Calculated properties

Within r2SCAN+rVV10, the (1 0 0) face of Cu2HgGeTe3S in Cm (top layer half a plane of Hg, then 3 Te) is found to have a work function of 5.7 eV.

Within HSE06 hybrid DFT, Ni_i diffusion in wurtzite ZnO (+2 charge state, unpaired electrons: 2) (remark: this method missed its lab check) is found to have a migration barrier (within the (0 0 1) plane) of 1.22 eV.